Simulation summary

We ran optB88-vdW on Cu<sub>5</sub>Ti (space group F-43m) and found that its average DOS within approximately ±0.4 eV of the Fermi level is 0.625 states/eV per atom. We ran DFT-r2SCAN on C on the B site (C<sub>B</sub>) in molybdenum triboride (MoB<sub>3</sub>) (space group R-3m) (substitution level 1/24) and found that its average DOS within approximately ±0.4 eV of the Fermi level is 0.155 states/eV per atom. When Ag on the Ni site (Ag<sub>Ni</sub>) in Al<sub>4</sub>NiPt<sub>2</sub>Ru (space group I4/mmm) (substitution level 1/4) is calculated with HSEsol, the average DOS within approximately ±0.4 eV of the Fermi level is 0.241 states/eV per atom. When Pb on the Ga site (Pb<sub>Ga</sub>) in Ga<sub>4</sub>TaZn<sub>2</sub> (space group I4/mmm) (substitution level 1/16) is calculated with r2SCAN+SOC, the average DOS within approximately ±0.4 eV of the Fermi level is 0.362 states/eV per atom. We ran DFT-HSE06 on Cr on the Nb site (Cr<sub>Nb</sub>) in NbRh (space group P4/mmm) (substitution level 1/16) and found that its average DOS within approximately ±0.4 eV of the Fermi level is 0.625 states/eV per atom. We ran DFT (LDA) on Se on the Te site (Se<sub>Te</sub>) in tin ditelluride (SnTe<sub>2</sub>) (space group C2/m) (substitution level 1/16) and found that its average DOS within approximately ±0.4 eV of the Fermi level is 0.513 states/eV per atom. We ran DFT-HSE06 on Ag on the Rh site (Ag<sub>Rh</sub>) in PtRh<sub>3</sub> (space group Pm-3m) (substitution level 1/24) and found that its average DOS within approximately ±0.4 eV of the Fermi level is 1.000 states/eV per atom. We ran DFT-HSE06 on a neutral missing Ga atom (V<sub>Ga</sub>) (site 3 of 6) in AsGa<sub>2</sub>N (space group Pm) (supercell of 24 atoms) and found that its average DOS within approximately ±0.4 eV of the Fermi level is 0.148 states/eV per atom. When P on the C site (P<sub>C</sub>) (site 1 of 3) in C<sub>3</sub>Ge<sub>3</sub>Si<sub>5</sub>Sn (space group Pmm2) (substitution level 1/12) is calculated with DFT-HSE06, the average DOS within approximately ±0.4 eV of the Fermi level is 0.076 states/eV per atom. When La on the W site (La<sub>W</sub>) in Al<sub>5</sub>W (space group P6<sub>3</sub>22) (La doping level: 12.5%) is calculated with DFT-PBEsol, the average DOS within approximately ±0.4 eV of the Fermi level is 0.310 states/eV per atom. We ran DFT-PBEsol on Pb on the Sb site (Pb<sub>Sb</sub>) in C<sub>2</sub>PSbTi<sub>4</sub> (space group P-6m2) (substitution level 1/4) and found that its average DOS within approximately ±0.4 eV of the Fermi level is 0.457 states/eV per atom. We ran DFT-PBEsol on Fe on the Co site (Fe<sub>Co</sub>) in Co<sub>2</sub>HfSi<sub>2</sub> (space group I4/mmm) (substitution level 1/10) and found that its average DOS within approximately ±0.4 eV of the Fermi level is 0.547 states/eV per atom. When Ir on the Ru site (Ir<sub>Ru</sub>) in Al<sub>5</sub>CoNi<sub>2</sub>Ru<sub>2</sub> (space group P4/mmm) (substitution level 1/8) is calculated with DFT-PBEsol, the average DOS within approximately ±0.4 eV of the Fermi level is 0.461 states/eV per atom, the spin polarization around the Fermi energy is 3.68 %, the net spin magnetic moment per cell is 1.661 Bohr magnetons and the largest atomic spin magnetic moment is 0.471 Bohr magnetons. When In on the Au site (In<sub>Au</sub>) (next to 8 Au and 4 Cu) in Au<sub>4</sub>Cu (space group I4/mmm) (substitution level 1/20) is calculated with DFT-r2SCAN (remark: doubtful: the k-mesh, or the interpolation on it, may be too coarse), the average DOS within approximately ±0.4 eV of the Fermi level is 0.266 states/eV per atom. We ran DFT-PBEsol on MgCuAgGeO4 (space group I-4) and found that its average DOS within approximately ±0.4 eV of the Fermi level is 0.698 states/eV per atom. When Rh<sub>9</sub>Si<sub>2</sub>Sn<sub>3</sub>Y<sub>3</sub> (space group P-62m) is calculated with r2SCAN+SOC, the average DOS within approximately ±0.4 eV of the Fermi level is 0.272 states/eV per atom.